Simulation summary

Q: What does r2SCAN give for S_Si at the (111) CTB in SiC [F-43m] (ortho-twin, in the 0 charge state) (remark: not checked against measurements; a lower structure may be missing)?
A: The segregation energy (on the site nearest the fault plane, negative if bound) is 0.104 eV, the segregation energy (on the lowest site near the fault, negative if bound) is 0.010 eV and the change in the fault energy per 1% of sites (estimated for a dilute random solution) is 4.1 mJ/m².

Task: estimate the r2SCAN result for palladium on a ruthenium site at an antiphase domain boundary lying on (112) in RuAl [Pm-3m] (R = 1/2[11-1], after in-plane sliding away from the ideal structure) (remark: not checked against measurements).
Answer: segregation energy (on the site nearest the fault plane, negative if bound) 0.819 eV and segregation energy (on the lowest site near the fault, negative if bound) 0.355 eV

Task: estimate the PBEsol on r2SCAN geometries result for Mn_Ru at the (10-11) CTB in Ru [P6_3/mmc] (remark: not checked against measurements; this method finds another magnetic state).
Answer: segregation energy (on the tighter site in the fault plane, negative if bound) -0.306 eV

Task: estimate the BEEF-vdW on rescaled rev-vdW-DF2 geometries result for substitutional P at the Ta site 1.2 Å below the Si-terminated TaSi2(10-12) surface (optimized geometry has P off its nominal site) (remark: the same calculation in rev-vdW-DF2 missed its lab check on pure metals; metastable, as the impurity lies lower away from the site; reference state: metastable, as a structure with a displaced host atom lies lower).
Answer: segregation energy (from the like site 4.2 Å deep, negative if this site is favored) -1.63 eV

Task: estimate the RPBE on rescaled r2SCAN geometries (VASP) result for Pb on Au's site at the intrinsic stacking fault on (111) in Au [Fm-3m] (remark: not checked against measurements).
Answer: segregation energy (on the site nearest the fault plane, negative if bound) -0.087 eV

Task: estimate the r2SCAN (VASP) result for N_As at the (111) CTB in GaAs [F-43m] (ortho-twin, in the 0 charge state) (remark: not checked against measurements).
Answer: segregation energy (on the site nearest the fault plane, negative if bound) 0.015 eV, segregation energy (on the lowest site near the fault, negative if bound) 0.005 eV and change in the fault energy per 1% of sites (of the As sites, estimated for a dilute random solution) -0.4 mJ/m²

Task: estimate the r2SCAN+rVV10 on rescaled rev-vdW-DF2 geometries result for the Pt_Si defect 0.6 Å beneath the Co/Si-terminated (100) surface of CoSi (remark: the same calculation in rev-vdW-DF2 missed its lab check on pure metals; the slab may have a lower magnetic state).
Answer: segregation energy (from the like site 4.4 Å deep, negative if this site is favored) -0.68 eV

Q: What does PBEsol on r2SCAN geometries give for interstitial He at the intrinsic stacking fault on (111) in Cu [Fm-3m] (remark: not checked against measurements)?
A: The segregation energy (on the lowest site in the fault, negative if bound) is -0.050 eV.

Task: estimate the PBEsol on rescaled r2SCAN geometries (VASP) result for Al on Ge's site at the intrinsic stacking fault on (111) in Ge [Fd-3m] (charge -1) (remark: not checked against measurements).
Answer: segregation energy (on the site nearest the fault plane, negative if bound) 0.004 eV and segregation energy (on the lowest site near the fault, negative if bound) -0.002 eV

Task: estimate the rev-vdW-DF2 result for one tungsten atom incorporated in delta-phase Ni2Si at the nickel lattice site 0.7 Å below the (100) surface terminated by nickel (lattice parameters b < a < c) (remark: this method missed its lab check on pure metals).
Answer: segregation energy (from the like site 3.8 Å deep, negative if this site is favored) 0.42 eV

Task: estimate the r2SCAN (VASP) result for Cu interstitial at the (111) ISF in InSb [F-43m] (net charge +1 e) (remark: not checked against measurements; a relaxation didn't converge; uncertain by about 0.005 eV from the potential step across the fault).
Answer: segregation energy (on the lowest site in the fault, negative if bound, from the side of the polar fault on which the guest's energy is lower) -0.057 eV

Task: estimate the PBEsol on r2SCAN geometries result for Mg substituting for Zn at the I1 intrinsic stacking fault on (0001) in ZnO [P6_3mc] (net charge 0 e) (remark: not checked against measurements).
Answer: segregation energy (on the site nearest the fault plane, negative if bound) 0.004 eV and segregation energy (on the lowest site near the fault, negative if bound) 0.000 eV